Simulation summary

* cubic Si (silicon) [#227], intrinsic-type stacking fault on the (111) plane: r²SCAN normal displacement across the fault (positive for expansion) 0.04 Å
* amorphous phase of In-Ga-Zn-O with 2:2:1 cation stoichiometry, O atom (bonded to 2 In and 2 Ga at 1.95 to 2.42 Å), defect-free, quenched sample 5: HSE06 on r2SCAN geometries (remark: such values missed their lab check; a learned potential made the glass) nuclear quadrupole coupling constant C_Q of ¹⁷O -2.13 MHz
* gas-phase ion-pair dissociation e⁻ + TaCl₂Br → TaCl₂⁺ + Br⁻ + e⁻: CCSD(T)//ωB97X-D3(BJ) (remark: not checked against measurements; a ground state's spin is unsure) thermochemical onset at 0 K 8.55 eV
* V_O with added Cl near the a-SiO₂/a-InGaZnO₄ interface (model 2), 1.7 Å into the amorphous SiO2 from interface 1: r²SCAN (remark: one site in one model; shallow levels aren't counted; a nearby site is lower; a lower state of another sort isn't counted) q for E_VBM ≤ E_F ≤ E_CBM in a-InGaZnO₄ 1 e
* gas-phase dissociative electron attachment e⁻ + Mo(NtBu)2Me2 → Mo(NtBu)2Me⁻ + CH3: r2SCAN-D4//ωB97X-D3(BJ) (remark: not checked against measurements; a ground state's spin is unsure) thermochemical onset at 0 K 1.87 eV
* SiO₂(101) (α-cristobalite, 4.9 single silanols/nm²), band of the O-H stretch of weakly hydrogen-bonded OH bonded to Si (one mode per cell) at the reacting site after the step O-H* + HfCp(NMe2)3 → O-Hf(C5H5)(NMe2)2* + HNMe2, 1.6 nm² cell: PBEsol (remark: not checked against measurements; the product may have lower forms; rough, from few k-points) infrared intensity per cell, sum of the two in-plane polarizations 460 km/mol
* Cu–Nb pair (neutral atoms, isolated), lowest electronic state found, spin-unrestricted: scalar-relativistic r2SCAN S² expectation value at an internuclear distance of 0.3 Å 2.00, S² expectation value at an internuclear distance of 0.35 Å 2.01, S² expectation value at an internuclear distance of 0.4 Å 2.01, S² expectation value at an internuclear distance of 0.45 Å 2.01, S² expectation value at an internuclear distance of 0.5 Å 2.02, S² expectation value at an internuclear distance of 0.6 Å 6.03
* single magnesium atom on free-standing graphene with a V2(555-777) defect: r2SCAN+rVV10 (remark: not checked against measurements) trans-sheet penetration energy barrier measured from the as-landed position 5.70 eV
* gaseous [MoI5]2: ωB97M-V//PBE0-D3(BJ) (remark: spin-contaminated; a ground state's spin is unsure) ground-state spin multiplicity (2S+1) 3
* gaseous Os(OH)3, name: trihydroxoosmium: binary-encounter-Bethe (BEB) theory on Hartree-Fock orbitals with an ωB97M-V threshold (remark: not checked against measurements; Hartree-Fock's electronic state may differ from DFT's) total ionization cross section at an incident electron energy of 10 eV 0.133 Å², total ionization cross section at an incident electron energy of 12 eV 0.550 Å², total ionization cross section at an incident electron energy of 15 eV 1.37 Å², total ionization cross section at an incident electron energy of 20 eV 3.32 Å², total ionization cross section at an incident electron energy of 30 eV 6.54 Å², total ionization cross section at an incident electron energy of 50 eV 9.43 Å²
* C [Fd-3m], Se on C's site, neutral: HSE06 (remark: from a small supercell, whose images affect the defect strongly; rough, as it relaxed to another structure than r2SCAN's; that move may be an artifact of one k-point; rough, as its distortion may be an artifact of one k-point) d_Se–C (2 nearest C) 1.80 Å, Se–C distance (3rd nearest C atom) 1.85 Å, Se–C distance (4th nearest C atom) 1.87 Å
* InGaZnO4 [P2/m], Pt on Ga's site, Ga and Zn ordered in rows, charge 0, spin 1/2, about Cs symmetry, nucleus: Ga with 5 O at 1.91 to 2.02 Å, 3.14 Å from the atom with the most spin: HSE06 (remark: the isotropic part lacks core polarization) Fermi contact term for ⁶⁹Ga -27.2 MHz, b(⁶⁹Ga) (axial hf term, A∥ = a + 2b) 0.32 MHz
* Cp-covered Co(0001), 0.85 nm² cell: r2SCAN+rVV10//rev-vdW-DF2 (remark: not checked against measurements; a forced packing, past saturation; its magnetic state may differ from rev-vdW-DF2's) average formation energy per adsorbate at a coverage of 4.7 nm⁻², relative to gas-phase CH₄ and H₂ 6.15 eV
* gas-phase reaction Sn(tBu)(NMe2)3 → Sn(tBu)(NMe2)2 + NMe2: a collision-limit estimate on ωB97M-V//PBE0-D3(BJ) (remark: not checked against measurements) log10 of an upper bound on the high-pressure rate constant in s⁻¹ at 200 °C -6.5, log10 of an upper bound on the high-pressure rate constant in s⁻¹ at 300 °C -1.8, log10 of an upper bound on the high-pressure rate constant in s⁻¹ at 400 °C 1.5
* B–Ga pair (neutral atoms, isolated), lowest electronic state found, relative to the separate atoms: scalar-relativistic CCSD(T) (remark: not checked against measurements) energy relative to the separated atoms at R = 1.4 Å 3.892 eV, energy relative to the separated atoms at R = 1.5 Å 1.654 eV, energy relative to the separated atoms at R = 1.6 Å 0.195 eV, energy relative to the separated atoms at R = 1.8 Å -1.249 eV
* corundum (aluminum oxide), hydrogen at an interstitial site adjacent to calcium substituting for aluminum, charge 0, C1 symmetry: r²SCAN H-O bond distance at the defect site 0.982 Å, H···O distance from the defect H atom to the nearest acceptor it points toward 1.822 Å, total spin magnetic moment 0 μB
* a free-standing (101) film of 6 cation layers cut from tetragonal (P42/nmc) HfO2, indexed on a 3.6 × 3.6 × 5.2 Å cell, bare, doped with 1 Be for Hf and 1 O vacancy per 45 Å² cell, dopants in the second cation layer: PBEsol on r2SCAN+rVV10 geometries (remark: not checked against measurements; the doped film is only metastable) solution energy (taking up wurtzite BeO and giving off monoclinic HfO2) 1.329 eV per Be, change in E_vac(dopant side) − E_vac(far side) due to doping -0.80 eV
* porous OSG (SiCOH) with CH3/Si = 2/3 (Si₂₇C₁₈O₄₅H₅₄ cell), reaction Si-O + H2O → Si-OH + H-O of one molecule with one Si-O bond, at one 1.62 Å bond picked as typical, with the attacked Si bonded to 3 O and 1 C, and the leaving O to 2 Si at an angle of 141° to the bond: PBE0-D3(BJ) on r2SCAN+rVV10 geometries (remark: the same calculation in r2SCAN+rVV10 missed its lab check on reaction energies; the glass is a bond-switching model) energy of reaction from the separated gas molecule and glass, negative when energetically favored 0.23 eV
* Sr3Sn5 [Cmcm], r2SCAN structure, axes b < a < c: r2SCAN + spin-orbit coupling ρλ along the a axis at constant λ 49.5 ×10⁻¹⁶ Ω m², ρλ along the b axis at constant λ 28.5 ×10⁻¹⁶ Ω m², ρ₀λ product along c (constant mean free path approximation) 30.2 ×10⁻¹⁶ Ω m², ratio λ/⟨σ⟩ of mean free path to direction-averaged conductivity (constant λ) 34.0 ×10⁻¹⁶ Ω m²
* beta-silicon nitride, titanium substituting for silicon, charge -2, spin 1, about Cs symmetry, nucleus: Ti with 5 N at 1.96 to 2.67 Å, part of the defect and with the most spin: DD-PBE0 on HSE06 geometries spin-up minus spin-down electron count in the atom's Voronoi cell 1.469 electrons
* hydroxylated monoclinic HfO2(-111), with 2.3 terminal OH and 2.3 bridging OH per nm², N atom (bonded to 2 C and Si; accepting an H bond from O) of intact adsorbed SiH3(NiPr2), coverage 0.76 per nm²: r2SCAN ΔSCF on r2SCAN+rVV10 geometries (remark: not checked against measurements) N 1s photoelectron binding-energy shift ΔE_b, taking N bonded to 2 C and Si in gaseous SiH₃(NiPr₂) as zero -0.67 eV, initial-state part of the N 1s shift (relative to N bonded to 2 C and Si in gaseous SiH3(NiPr2)) 0.54 eV, final-state (screening) part of the N 1s shift (relative to N bonded to 2 C and Si in gaseous SiH3(NiPr2)) -1.21 eV
* gas-phase reaction BiMe2(OMe) → BiMe2 + OMe: ωB97M(2)//PBE0-D3(BJ) (remark: not checked against measurements) enthalpy of bond dissociation at 298 K 254.9 kJ/mol
* wurtzite AlN (0001) slab model (space group P63mc, 6 cation layers, no substrate), 2×2 cell, with 4 × (OH⁻ added on the positive face and H⁺ added on the negative face) per 33 Å² cell: PBEsol on r2SCAN+rVV10 geometries (remark: not checked against measurements; unsure, as the film's gap is nearly or fully closed in r2SCAN+rVV10; sensitive to the arrangement of H) vacuum level difference between the polar faces (positive minus negative) 2.09 eV
* Cu(P(CH3)3)Cp adsorbed on Cu(111): detailed balance with unit sticking on optB88-vdW//rev-vdW-DF2 (remark: the same calculation in rev-vdW-DF2 missed its lab check on binding energies) log10 k_des(200 °C) in s⁻¹ 3.1, log10 k_des(300 °C) in s⁻¹ 5.6, log10 k_des(400 °C) in s⁻¹ 7.3